Computed values

## Na4RaP2 [R-3m], -1% uniaxial strain along [1-100]
PET-MAD-S 1.6+D3(BJ) (machine-learned potential) results
lowest optical phonon at the zone centre (negative if imaginary): 42.37 cm⁻¹

## MgIn2GeO6 [R3]
r2SCAN+D3(BJ)-ATM results
remark: doubtful: it includes the strain energy of another functional's geometry
formation energy: -2.10 eV per atom